First-principles data

- In2SbN (space group P-4m2): RPA@r²SCAN (remark: doubtful: it includes the strain energy of another functional's geometry) energy of mixing from InSb and InN in the F-43m structure 374.9 meV/atom